DFT results

| Formula | Space group | Theory | Bulk modulus [GPa] |
|---|---|---|---|
| SrMg<sub>3</sub>In<sub>2</sub> | P6/mmm | r2SCAN+rVV10 | 39 |
| UZrC2 | R-3m | DFT (LDA) | 223 |
| Y<sub>2</sub>HfN<sub>3</sub> | Immm | DFT-r2SCAN | 203 |
| Sc<sub>2</sub>Zr<sub>3</sub>Ge<sub>4</sub> | Pnma | DFT-r2SCAN | 108 |
| Cs<sub>3</sub>SbSe<sub>3</sub> | P2<sub>1</sub>3 | r2SCAN+rVV10 | 13 |
| LiHfON | I4<sub>1</sub>md | r2SCAN+rVV10 | 164 |
| Cu<sub>2</sub>MgIn<sub>2</sub>S<sub>5</sub> | Cm | r2SCAN+rVV10 | 73 |
| Cs2CdSnO4 | I-4 | r2SCAN+rVV10 | 49 |